| compound | case | method | remark | energy of the saddle point relative to the starting site, without zero-point energy [eV] |
|---|---|---|---|---|
| outward phosphorus transport at the WSi2(112) surface (tetragonal phase, Si termination) | 1.2 × 10¹⁴ P atoms/cm², migration from the most favorable site 2.15–4.3 Å deep to the most favorable one no deeper than 2.15 Å | r²SCAN+rVV10 on rescaled rev-vdW-DF2 geometries | not checked against measurements; metastable, as a structure with a displaced host atom lies over 1 eV lower; the saddle leads to a state with a displaced host atom; not the effective barrier, as the route passes a lower minimum that would trap the atom | -0.01 |
| outward hopping of atomic B at the Ir(100) facet | 1.7 × 10¹⁴ B atoms/cm², migration from the most favorable site 2.15–4.3 Å deep to the most favorable one no deeper than 2.15 Å | RPBE on rescaled rev-vdW-DF2 geometries | not checked against measurements; the real surface reconstructs, unlike this one; the saddle leads to a state with a displaced host atom; not the effective barrier, as the route passes a lower minimum that would trap the atom | 1.43 |
| inward migration of phosphorus at the Ni/Si-terminated (111) surface of NiSi | b < a < c setting, P coverage 1.3 nm⁻², lowest-energy site ≤ 2.15 Å deep → lowest-energy site 2.15–4.3 Å deep | BEEF-vdW on rescaled rev-vdW-DF2 geometries | not checked against measurements; metastable, as a structure with a displaced host atom lies over 1 eV lower; the saddle leads to a state with a displaced host atom; not the effective barrier, as the route passes a lower minimum that would trap the atom | 1.06 |
| out-diffusion of fluorine at the C54-TiSi2(111) surface with Si termination | axes a < b < c, the most weakly bound atom of an adsorbed layer of 4.4 F atoms/nm² (3 per cell), with the others left on the surface, from its most stable site up to 2.15 Å deep to that on the surface | RPBE on rescaled rev-vdW-DF2 geometries | not checked against measurements; the clean surface is partly reconstructed; a lower route may have been missed; the saddle leads to a state with another adatom moved; not the effective barrier, as the route passes a lower minimum that would trap the atom | 0.01 |